DFT results

RuTi (space group Pm3̄m, #221), vacancy-mediated Co diffusion, substitutional on the Ti site, paired with a Ti vacancy, chemical potentials limited by the elemental phases or spontaneous vacancy formation, competing compounds neglected by r²SCAN (remark: this method missed its lab check; an upper bound; diffusion in real samples may be far faster) => activation energy of diffusion with equilibrium vacancies (Ru-rich) 5.09 eV, activation energy of diffusion with equilibrium vacancies (Ti-rich) 6.79 eV
ZrB₂ (space group P6/mmm, #191), Va_{Zr} migration, self-diffusion, element-rich limits from the pure elements or the onset of spontaneous vacancy formation, other compounds neglected by PBEsol on r2SCAN geometries (remark: the same calculation in r2SCAN missed its lab check; may not be converged with the cell's size; diffusion in real samples may be far faster) => activation energy of diffusion with equilibrium vacancies (Zr-rich) 11.96 eV, activation energy of diffusion with equilibrium vacancies (B-rich) 8.71 eV
NiAl (space group Pm3̄m, #221), vacancy-mediated Ga diffusion, substitutional on the Al site, paired with an Al vacancy, chemical potentials limited by the elemental phases or spontaneous vacancy formation, competing compounds neglected by optB86b-vdW on r2SCAN geometries (remark: the same calculation in r2SCAN missed its lab check; an upper bound; diffusion in real samples may be far faster) => activation energy of diffusion with equilibrium vacancies (Ni-rich) 2.53 eV, activation energy of diffusion with equilibrium vacancies (Al-rich) 3.59 eV
Cu (space group Fm3̄m, #225), vacancy-mediated Ti diffusion, replacing copper, with a copper-site vacancy as its partner by optB86b-vdW on r2SCAN geometries (remark: the same calculation in r2SCAN missed its lab check on differences between solutes) => activation energy of diffusion with equilibrium vacancies 1.77 eV, activation energy of diffusion at a fixed vacancy concentration 0.63 eV
Ta₂C (space group P3̄m1, #164), Va_{Ta} migration, self-diffusion, element-rich limits from the pure elements or the onset of spontaneous vacancy formation, other compounds neglected by optB86b-vdW on r2SCAN geometries (remark: the same calculation in r2SCAN missed its lab check; diffusion in real samples may be far faster) => activation energy of diffusion with equilibrium vacancies (Ta-rich) 8.46 eV, activation energy of diffusion with equilibrium vacancies (C-rich) 7.47 eV
CuAl2 (space group I4/mcm), Ag migration by the vacancy mechanism, on Al's site, paired with a vacancy of Al, rich limits set by the pure elements or spontaneous vacancies, ignoring other compounds by RPBE on r2SCAN geometries (remark: the same calculation in r2SCAN missed its lab check; diffusion in real samples may be far faster) => activation energy of diffusion with equilibrium vacancies (Cu-rich) 1.44 eV, activation energy of diffusion with equilibrium vacancies (Al-rich) 1.66 eV
TiAl3 (space group I4/mmm), Pd migration by the vacancy mechanism, on Al's site, paired with a vacancy of Al, rich limits set by the pure elements or spontaneous vacancies, ignoring other compounds by r²SCAN (remark: this method missed its lab check; diffusion in real samples may be far faster) => activation energy of diffusion with equilibrium vacancies (Ti-rich) 3.04 eV, activation energy of diffusion with equilibrium vacancies (Al-rich) 3.62 eV
Ti2AlN (space group P63/mmc), Cu migration by the vacancy mechanism, on Al's site, paired with a vacancy of Al by PBEsol on r2SCAN geometries (remark: the same calculation in r2SCAN missed its lab check; diffusion in real samples may be far faster) => activation energy of diffusion with equilibrium vacancies (against bulk Al) 4.03 eV
NiSi (space group Pnma, #62), vacancy-mediated Co diffusion, replacing silicon, paired with a vacancy on the Si sublattice, b shortest and c longest axis, rich limits from elemental solids or vacancy formation energy falling to zero, secondary compounds ignored by optB86b-vdW on r2SCAN geometries (remark: the same calculation in r2SCAN missed its lab check; an upper bound; diffusion in real samples may be far faster) => activation energy of diffusion with equilibrium vacancies (Ni-rich) 1.61 eV, activation energy of diffusion with equilibrium vacancies (Si-rich) 2.59 eV
Ta2N (space group P-31m), Mn migration by the vacancy mechanism, on Ta's site, paired with a vacancy of Ta, rich limits set by the pure elements or spontaneous vacancies, ignoring other compounds by r²SCAN (remark: this method missed its lab check; diffusion in real samples may be far faster) => activation energy of diffusion with equilibrium vacancies (Ta-rich) 5.86 eV, activation energy of diffusion with equilibrium vacancies (N-rich) 4.32 eV
TiAlN2 (space group I41/amd), Sn migration by the vacancy mechanism, an ordered alloy, on N's site, paired with a vacancy of N by optB86b-vdW on r2SCAN geometries (remark: the same calculation in r2SCAN missed its lab check; diffusion in real samples may be far faster) => activation energy of diffusion with equilibrium vacancies (against N2) 6.09 eV
Al₃Sc (space group Pm3̄m, #221), vacancy-mediated Na diffusion, substitutional on the Al site, paired with an Al vacancy, chemical potentials limited by the elemental phases or spontaneous vacancy formation, competing compounds neglected by RPBE on r2SCAN geometries (remark: the same calculation in r2SCAN missed its lab check; diffusion in real samples may be far faster) => activation energy of diffusion with equilibrium vacancies (Al-rich) 2.28 eV, activation energy of diffusion with equilibrium vacancies (Sc-rich) 1.70 eV
Ru (space group P63/mmc), W migration by the vacancy mechanism, on Ru's site, paired with a vacancy of Ru by r²SCAN (remark: this method missed its lab check on differences between solutes) => activation energy of diffusion with equilibrium vacancies 5.15 eV, activation energy of diffusion at a fixed vacancy concentration 2.33 eV
HfC (space group Fm3̄m, #225), vacancy-mediated Cu diffusion, substitutional on the C site, paired with a C vacancy, chemical potentials limited by the elemental phases or spontaneous vacancy formation, competing compounds neglected by RPBE on r2SCAN geometries (remark: the same calculation in r2SCAN missed its lab check; diffusion in real samples may be far faster) => activation energy of diffusion with equilibrium vacancies (Hf-rich) 3.08 eV, activation energy of diffusion with equilibrium vacancies (C-rich) 4.20 eV
Ti₂CN (space group I4₁/amd, #141), vacancy-mediated Mo diffusion, ordered alloy, substitutional on the Ti site, paired with a Ti vacancy by PBEsol on r2SCAN geometries (remark: the same calculation in r2SCAN missed its lab check; diffusion in real samples may be far faster) => activation energy of diffusion with equilibrium vacancies (against bulk Ti) 10.43 eV
TiB2 (space group P6/mmm), Si migration by the vacancy mechanism, on Ti's site, paired with a vacancy of Ti, rich limits set by the pure elements or spontaneous vacancies, ignoring other compounds by r²SCAN (remark: this method missed its lab check; may not be converged with the cell's size; an upper bound; diffusion in real samples may be far faster) => activation energy of diffusion with equilibrium vacancies (Ti-rich) 9.29 eV, activation energy of diffusion with equilibrium vacancies (B-rich) 5.92 eV
Re (space group P63/mmc), Ni migration by the vacancy mechanism, on Re's site, paired with a vacancy of Re by PBEsol on r2SCAN geometries (remark: the same calculation in r2SCAN missed its lab check on differences between solutes) => activation energy of diffusion with equilibrium vacancies 5.34 eV, activation energy of diffusion at a fixed vacancy concentration 1.85 eV
Nb2N (space group P-31m), Ru migration by the vacancy mechanism, on Nb's site, paired with a vacancy of Nb, rich limits set by the pure elements or spontaneous vacancies, ignoring other compounds by optB86b-vdW on r2SCAN geometries (remark: the same calculation in r2SCAN missed its lab check; a structure wasn't relaxed in its final electronic state; diffusion in real samples may be far faster) => activation energy of diffusion with equilibrium vacancies (Nb-rich) 5.57 eV, activation energy of diffusion with equilibrium vacancies (N-rich) 3.99 eV
WSi2 (space group I4/mmm), Co migration by the vacancy mechanism, on W's site, paired with a vacancy of W, rich limits set by the pure elements or spontaneous vacancies, ignoring other compounds by r²SCAN (remark: this method missed its lab check; may not be converged with the cell's size; an upper bound; diffusion in real samples may be far faster) => activation energy of diffusion with equilibrium vacancies (W-rich) 9.92 eV, activation energy of diffusion with equilibrium vacancies (Si-rich) 8.99 eV
CoSi₂ (space group Fm3̄m, #225), vacancy-mediated Mg diffusion, substitutional on the Si site, paired with a Si vacancy, chemical potentials limited by the elemental phases or spontaneous vacancy formation, competing compounds neglected by optB86b-vdW on r2SCAN geometries (remark: the same calculation in r2SCAN missed its lab check; an upper bound; diffusion in real samples may be far faster) => activation energy of diffusion with equilibrium vacancies (Co-rich) 2.97 eV, activation energy of diffusion with equilibrium vacancies (Si-rich) 3.64 eV
Mo₂N (space group I4₁/amd, #141), Va_{Mo} migration, self-diffusion, element-rich limits from the pure elements or the onset of spontaneous vacancy formation, other compounds neglected by r²SCAN (remark: this method missed its lab check; the host's order may not be its lowest; the perfect host can distort, which makes this less sure; a lower path may be missing; diffusion in real samples may be far faster) => activation energy of diffusion with equilibrium vacancies (Mo-rich) 2.54 eV, activation energy of diffusion with equilibrium vacancies (N-rich) 2.52 eV
TaC (space group Fm3̄m, #225), vacancy-mediated Ni diffusion, substitutional on the Ta site, paired with a Ta vacancy, chemical potentials limited by the elemental phases or spontaneous vacancy formation, competing compounds neglected by PBEsol on r2SCAN geometries (remark: the same calculation in r2SCAN missed its lab check; a lower path may be missing; diffusion in real samples may be far faster) => activation energy of diffusion with equilibrium vacancies (Ta-rich) 7.34 eV, activation energy of diffusion with equilibrium vacancies (C-rich) 6.91 eV
Ti3SiC2 (space group P63/mmc), W migration by the vacancy mechanism, on Si's site, paired with a vacancy of Si by PBEsol on r2SCAN geometries (remark: the same calculation in r2SCAN missed its lab check; diffusion in real samples may be far faster) => activation energy of diffusion with equilibrium vacancies (against bulk Si) 3.45 eV
Ti₂N (space group P4₂/mnm, #136), vacancy-mediated Ni diffusion, substitutional on the Ti site, paired with a Ti vacancy, chemical potentials limited by the elemental phases or spontaneous vacancy formation, competing compounds neglected by optB86b-vdW on r2SCAN geometries (remark: the same calculation in r2SCAN missed its lab check; diffusion in real samples may be far faster) => activation energy of diffusion with equilibrium vacancies (Ti-rich) 5.68 eV, activation energy of diffusion with equilibrium vacancies (N-rich) 3.51 eV
MoP (space group P6̄m2, #187), vacancy-mediated Al diffusion, substitutional on the P site, paired with a P vacancy, chemical potentials limited by the elemental phases or spontaneous vacancy formation, competing compounds neglected by optB86b-vdW on r2SCAN geometries (remark: the same calculation in r2SCAN missed its lab check; diffusion in real samples may be far faster) => activation energy of diffusion with equilibrium vacancies (Mo-rich) 3.68 eV, activation energy of diffusion with equilibrium vacancies (P-rich) 5.06 eV
Ta4N3 (space group I4/mmm), Mo migration by the vacancy mechanism, an ordered alloy, on Ta's site, paired with a vacancy of Ta, rich limits set by the pure elements or spontaneous vacancies, ignoring other compounds by RPBE on r2SCAN geometries (remark: the same calculation in r2SCAN missed its lab check; diffusion in real samples may be far faster) => activation energy of diffusion with equilibrium vacancies (Ta-rich) 4.37 eV, activation energy of diffusion with equilibrium vacancies (N-rich) 4.28 eV
MoSi₂ (space group I4/mmm, #139), Va_{Si} migration, self-diffusion, element-rich limits from the pure elements or the onset of spontaneous vacancy formation, other compounds neglected by PBEsol on r2SCAN geometries (remark: the same calculation in r2SCAN missed its lab check; may not be converged with the cell's size; diffusion in real samples may be far faster) => activation energy of diffusion with equilibrium vacancies (Mo-rich) 2.28 eV, activation energy of diffusion with equilibrium vacancies (Si-rich) 3.18 eV
Hf (space group P63/mmc), Hf migration by the vacancy mechanism, self-diffusion by optB86b-vdW on r2SCAN geometries => activation energy of diffusion with equilibrium vacancies 3.25 eV
HfN (space group Fm3̄m, #225), vacancy-mediated Co diffusion, substitutional on the Hf site, paired with a Hf vacancy, chemical potentials limited by the elemental phases or spontaneous vacancy formation, competing compounds neglected by RPBE on r2SCAN geometries (remark: the same calculation in r2SCAN missed its lab check; diffusion in real samples may be far faster) => activation energy of diffusion with equilibrium vacancies (Hf-rich) 3.60 eV, activation energy of diffusion with equilibrium vacancies (N-rich) 2.83 eV
WC (space group P-6m2), Ru migration by the vacancy mechanism, on C's site, paired with a vacancy of C, rich limits set by the pure elements or spontaneous vacancies, ignoring other compounds by RPBE on r2SCAN geometries (remark: the same calculation in r2SCAN missed its lab check; an upper bound; diffusion in real samples may be far faster) => activation energy of diffusion with equilibrium vacancies (W-rich) 4.24 eV, activation energy of diffusion with equilibrium vacancies (C-rich) 4.64 eV
TiN (space group Fm3̄m, #225), vacancy-mediated Co diffusion, substitutional on the N site, paired with a N vacancy, chemical potentials limited by the elemental phases or spontaneous vacancy formation, competing compounds neglected by optB86b-vdW on r2SCAN geometries (remark: the same calculation in r2SCAN missed its lab check; diffusion in real samples may be far faster) => activation energy of diffusion with equilibrium vacancies (Ti-rich) 2.58 eV, activation energy of diffusion with equilibrium vacancies (N-rich) 5.10 eV
ZrN (space group Fm3̄m, #225), vacancy-mediated Cu diffusion, substitutional on the Zr site, paired with a Zr vacancy, chemical potentials limited by the elemental phases or spontaneous vacancy formation, competing compounds neglected by r²SCAN (remark: this method missed its lab check; diffusion in real samples may be far faster) => activation energy of diffusion with equilibrium vacancies (Zr-rich) 5.09 eV, activation energy of diffusion with equilibrium vacancies (N-rich) 2.88 eV